Calculated properties

Q: What does PBE0-D3(BJ) give for gaseous Se(nPr)Cl?
A: The d(Se-C), centre to ligand is 1.946 Å, the d(Se-Cl), centre to ligand is 2.165 Å, the intrinsic atomic orbital (IAO) charge of the central Se atom is 0.25 e and the q$_{Bader}$(Se), central atom is 0.38 e.